DFT results

orthorhombic Ga₅AlAs₆ [#21] by r2SCAN → enthalpy of formation -0.49 eV atom⁻¹
Zr3C [P6322] by MACE-MPA-0 (machine-learned potential) → enthalpy of formation -0.42 eV atom⁻¹
rhombohedral Hf₄WC₅ [#166], zirconium substitutional on hafnium (ZrHf) (site 1 of 2), 1 in 12 by PBEsol → substitutional energy 0.10 eV
(11-20) rhombohedral ordered K₀.₅Na₀.₅I surface [#166], 9.4 Å film by HSEsol → E_vac − E_VBM 6.29 eV
(110) tetragonal YScN₂ surface [#123], 7.1 Å film by PBE → calculated band gap Eg 0.17 eV
(0001) A-La₂O₃ surface, 18.1 Å film by r2SCAN → EA 1.33 eV; vs experiment: La2O3 (P-3m1): electron affinity = 1.9 eV
monoclinic InAlO₃ [#12] by WC → electron band mass 0.28 m₀
hexagonal NbSe₂ [#194] by PBE+D3(BJ) → enthalpy of formation -0.85 eV atom⁻¹
monoclinic TiVTe₄ [#10], nanosheet, 2 layers by r2SCAN+D3(BJ) → density of states N(E) averaged over approximately EF ± 0.2 eV 0.396 states/eV per atom, spin polarization around the Fermi energy 43.42 %, maximum spin magnetic moment on a single atom 1.675 μ_B
(100) orthorhombic ordered In₀.₅Ga₀.₅As₀.₅Sb₀.₅ surface [#25], 19.7 Å film by PBE → E_vac − E_VBM 4.55 eV
(10-10) hexagonal TiSi surface [#194], 8.9 Å film by PBEsol → work function φ 4.37 eV
(100) monoclinic ordered Ge₀.₂₅Si₀.₇₅ surface [#10], 12.8 Å film, hydrogen-capped by PBE → surface energy referenced to the bulk and molecular H₂ 0.189 J m⁻²